r2SCAN run on BaCaMg4Bi4 (P-3m1), (01-12) surface finished: γ_surf = 0.4 J/m^2
r2SCAN run on AlGaZnGeN₄ (I-4, no. 82), (102) facet finished: γ_surf = 2.2 J/m^2
r2SCAN run on CuCoZr₂Ge₂ (I-42d, no. 122), (110) facet, spin polarization neglected finished: γ_surf = 2.1 J/m^2
r2SCAN+rVV10 run on Bi4CuRh4SnIr3Te3Se8 (R3), (0001) surface (remark: may be polar) finished: γ_surf = 1.2 J/m^2
r2SCAN run on Ni₇Fe₃Gd₂ (C2/m, no. 12), (10-3) facet finished: γ_surf = 2.0 J/m^2
r2SCAN run on TaCaN₂ (R-3m, no. 166), (10-14) facet finished: γ_surf = 1.0 J/m^2
r2SCAN run on ordered Mg₀.₅Zn₀.₅Te (Pna2₁, no. 33), (110) facet finished: γ_surf = 0.3 J/m^2
PBEsol run on Ba3Bi4O12 (Im-3), (100) surface finished: γ_surf = 0.7 J/m^2
r2SCAN+rVV10 run on Zn₄SbAsI₂ (I-42m, no. 121), (102) facet finished: γ_surf = 0.4 J/m^2
PBEsol run on cubic Al₃Ti, (221) facet finished: γ_surf = 1.4 J/m^2
r2SCAN run on FeCd₃Se₄ (Pmm2, no. 25), (100) facet finished: γ_surf = 0.4 J/m^2
r2SCAN run on K₂GeH₂ (P-1, no. 2), (1-10) facet finished: γ_surf = 0.1 J/m^2
r2SCAN run on thortveitite-type Sc2Ge2O7 (C2/m), (20-1) surface finished: γ_surf = 1.1 J/m^2
r2SCAN run on WO₃ (R3c, no. 161), (11-20) facet finished: γ_surf = 0.9 J/m^2
r2SCAN run on BeOsGe (I4mm, no. 107), (101) facet (remark: may be polar) finished: γ_surf = 2.3 J/m^2
r2SCAN run on Na₃BSe₃ (P6₃/m, no. 176), (10-12) facet finished: γ_surf = 0.2 J/m^2